According to scalar-relativistic LDA, a pair of neutral Kr and Cd atoms in vacuum (zero of energy at infinitely separated atoms, lowest electronic state obtained) (remark: not checked against measurements) has an interaction energy (1.3 Å apart) of 57.08 eV, an interaction energy (1.4 Å apart) of 38.82 eV, an interaction energy (1.5 Å apart) of 26.61 eV, an interaction energy (1.6 Å apart) of 18.35 eV, an interaction energy (1.8 Å apart) of 8.890 eV and an interaction energy (2 Å apart) of 4.414 eV.
According to scalar-relativistic LDA, a pair of neutral Nb and W atoms in vacuum (zero of energy at infinitely separated atoms, lowest electronic state obtained) (remark: not checked against measurements) has an interaction energy (0.35 Å apart) of 10155.0 eV, an interaction energy (0.4 Å apart) of 6960.7 eV, an interaction energy (0.45 Å apart) of 4875.8 eV, an interaction energy (0.5 Å apart) of 3432.2 eV, an interaction energy (0.6 Å apart) of 1805.3 eV and an interaction energy (0.7 Å apart) of 1025.2 eV.
According to scalar-relativistic r²SCAN, an isolated pair of neutral N and Ag atoms (lowest electronic state found, relative to the separate atoms) (remark: not checked against measurements) has an interaction energy (0.15 Å apart) of 10780.6 eV, an interaction energy (0.2 Å apart) of 6307.2 eV, an interaction energy (0.25 Å apart) of 3937.4 eV, an interaction energy (0.3 Å apart) of 2570.6 eV, an interaction energy (0.35 Å apart) of 1754.9 eV and an interaction energy (0.4 Å apart) of 1248.4 eV.
According to scalar-relativistic MP2, a pair of neutral Be and Si atoms in vacuum (zero of energy at infinitely separated atoms, lowest electronic state obtained) (remark: not checked against measurements) has an interaction energy (0.05 Å apart) of 11511.8 eV, an interaction energy (0.07 Å apart) of 7363.6 eV, an interaction energy (0.1 Å apart) of 4394.7 eV, an interaction energy (0.125 Å apart) of 3090.8 eV, an interaction energy (0.15 Å apart) of 2279.8 eV and an interaction energy (0.2 Å apart) of 1380.5 eV.
At the scalar-relativistic LDA level, a pair of neutral C and Ag atoms in vacuum (zero of energy at infinitely separated atoms, lowest electronic state obtained) (remark: not checked against measurements) shows an interaction energy (0.45 Å apart) of 790.9 eV, an interaction energy (0.5 Å apart) of 591.3 eV, an interaction energy (0.6 Å apart) of 332.3 eV, an interaction energy (0.7 Å apart) of 185.0 eV, an interaction energy (0.8 Å apart) of 104.7 eV and an interaction energy (0.9 Å apart) of 60.59 eV.
According to scalar-relativistic r²SCAN, a pair of neutral Al and Co atoms in vacuum (zero of energy at infinitely separated atoms, lowest electronic state obtained) (remark: not checked against measurements) has an interaction energy (0.15 Å apart) of 11780.4 eV, an interaction energy (0.2 Å apart) of 6741.6 eV, an interaction energy (0.25 Å apart) of 4305.4 eV, an interaction energy (0.3 Å apart) of 2826.3 eV, an interaction energy (0.35 Å apart) of 1901.9 eV and an interaction energy (0.4 Å apart) of 1323.9 eV.
According to scalar-relativistic CCSD(T), an isolated pair of neutral Li and F atoms (lowest electronic state found, relative to the separate atoms) (remark: not checked against measurements) has an interaction energy (0.4 Å apart) of 140.6 eV, an interaction energy (0.45 Å apart) of 105.1 eV, an interaction energy (0.5 Å apart) of 81.76 eV, an interaction energy (0.6 Å apart) of 53.47 eV, an interaction energy (0.7 Å apart) of 33.39 eV and an interaction energy (0.8 Å apart) of 18.51 eV.
According to scalar-relativistic ωB97M-V, an isolated pair of neutral Li and Sc atoms (lowest electronic state found, relative to the separate atoms) (remark: not checked against measurements) has an interaction energy (1.3 Å apart) of 6.286 eV, an interaction energy (1.4 Å apart) of 4.417 eV, an interaction energy (1.5 Å apart) of 3.202 eV, an interaction energy (1.6 Å apart) of 2.370 eV, an interaction energy (1.8 Å apart) of 1.293 eV and an interaction energy (2 Å apart) of 0.621 eV.